Computed values

Q: What does r2SCAN+rVV10 with HSE06 band edges give for fluorine at the selenium position in stannite Ag2CdGeSe4 (defect formation energy minimized over growth conditions) (remark: further charges may be stable)?
A: The formation energy (E_F = E_g/2) is 1.08 eV.

Q: What does r2SCAN with HSE06 band edges give for a vacancy on the germanium sublattice in tetragonal GeN4SiZn2 (space group I-4) (in equilibrium with the host's decomposition products) (remark: further charges may be stable)?
A: The formation energy (E_F = E_g/2) is 7.91 eV.

Q: What does r2SCAN with HSE06 band edges give for a lithium interstitial in cubic lithium hexahydridoplatinate(IV) (space group Fm-3m) (in equilibrium with the host's decomposition products)?
A: The formation energy (E_F = E_g/2) is -0.60 eV.

Task: estimate the r2SCAN+rVV10 with HSE06 band edges result for Se vacancy in Mg3Se2S (space group Cc) (site 4a at 0.38 0.08 0.13, in the growth that favours it most).
Answer: formation energy (E_F = E_g/2) 1.46 eV

Task: estimate the r2SCAN with HSE06 band edges result for nitrogen at the selenium position in monoclinic Al2Cu3GaSe6 (space group C2) (4c site at fractional coordinates (0.08, 0.38, 0.67), growth optimized for forming this defect).
Answer: formation energy (E_F = E_g/2) 2.03 eV

Q: What does r2SCAN+rVV10 with HSE06 band edges give for silicon at the gallium position in tetragonal Ag2GaInSe4 (space group I-4) (defect formation energy minimized over growth conditions)?
A: The formation energy (E_F = E_g/2) is 0.41 eV.

Q: What does r2SCAN with HSE06 band edges give for F on S's site in monoclinic Cu2SiS3 (space group Cc) (site 4a at 0.38 0.24 0.62, in the growth that favours it most)?
A: The formation energy (E_F = E_g/2) is 1.75 eV.

Q: What does r2SCAN with HSE06 band edges give for N on Se's site in SrCuScSe3 (space group P21/m) (site 2e at 0.55 0.25 0.84, in the growth that favours it most) (remark: further charges may be stable)?
A: The formation energy (E_F = E_g/2) is 2.06 eV.